Calculated properties

r2SCAN run on Na2LiRhCl6 in R3, neutral Rh-on-Na antisite (site 2 of 2), 30-atom cell finished: theoretical largest energy gap near the Fermi level = 0.876 eV, theoretical energy separation between the highest filled and lowest empty states = 0.876 eV
r2SCAN run on In4PAs3 in P222_1 finished: theoretical largest energy gap near the Fermi level = 0.300 eV, theoretical energy separation between the highest filled and lowest empty states = 0.300 eV
HSE06 run on lithium cobalt oxide (Li6CoO4) in P4_2/nmc, As substitutional on O (As_O), substitution level 1/16 finished: theoretical largest energy gap near the Fermi level = 1.762 eV, theoretical energy separation between the highest filled and lowest empty states = 1.454 eV, cell spin magnetic moment = 13 Bohr magnetons, highest spin moment of any atom = 2.612 Bohr magnetons
HSE06 run on CaWO4 in I41/amd, Ta substituting for W, 1 in 6 finished: theoretical largest energy gap near the Fermi level = 5.035 eV, theoretical energy separation between the highest filled and lowest empty states = 0.751 eV, cell spin magnetic moment = 1 Bohr magnetons, highest spin moment of any atom = 0.253 Bohr magnetons